[ensemble Monte Carlo (on r²SCAN's valleys corrected by HSE06)] NaBeP in P4/nmm, bands: hse06, direction: fastest, kelvin: 300, field: 100, length: 50 (remark: with couplings borrowed from higher states): maximum electron drift velocity = 1.34 10⁷ cm/s, field E at which electron vd reaches 90% of v_max = 160 kV/cm, relative decrease in electron velocity between the peak-velocity field and twice that field = 12 %, v_drift (electrons, F = 100 kV/cm) = 1.01 10⁷ cm/s, mean electron energy ⟨E⟩ (F = 100 kV/cm) = 0.068 eV, average electron transit velocity for the first 50 nm traveled in a 100 kV/cm field = 0.96 10⁷ cm/s
[ensemble Monte Carlo (on r²SCAN's valleys corrected by HSE06)] orthorhombic AgGaS₂ in Pmc2₁, no. 26, bands: hse06, direction: fastest, kelvin: 300, field: 100, length: 50: maximum electron drift velocity = 1.84 10⁷ cm/s, field E at which electron vd reaches 90% of v_max = 40 kV/cm, electron peak-velocity field = 53 kV/cm, relative decrease in electron velocity between the peak-velocity field and twice that field = 24 %, v_drift (electrons, F = 100 kV/cm) = 1.44 10⁷ cm/s, mean electron energy ⟨E⟩ (F = 100 kV/cm) = 0.723 eV
[ensemble Monte Carlo (on r²SCAN's valleys corrected by HSE06)] LiMgIn3P4 in I222, bands: hse06, direction: fastest, kelvin: 300, field: 100, length: 50: maximum electron drift velocity = 1.95 10⁷ cm/s, field E at which electron vd reaches 90% of v_max = 18 kV/cm, electron peak-velocity field = 26 kV/cm, relative decrease in electron velocity between the peak-velocity field and twice that field = 24 %, v_drift (electrons, F = 100 kV/cm) = 1.10 10⁷ cm/s, mean electron energy ⟨E⟩ (F = 100 kV/cm) = 0.528 eV
[ensemble Monte Carlo (on r²SCAN's valleys corrected by HSE06)] triclinic CuCd₃AlTe₅ in P1, no. 1, bands: hse06, direction: fastest, kelvin: 300, field: 100, length: 50: maximum electron drift velocity = 1.41 10⁷ cm/s, field E at which electron vd reaches 90% of v_max = 9.9 kV/cm, electron peak-velocity field = 13 kV/cm, relative decrease in electron velocity between the peak-velocity field and twice that field = 32 %, v_drift (electrons, F = 100 kV/cm) = 0.50 10⁷ cm/s, mean electron energy ⟨E⟩ (F = 100 kV/cm) = 0.862 eV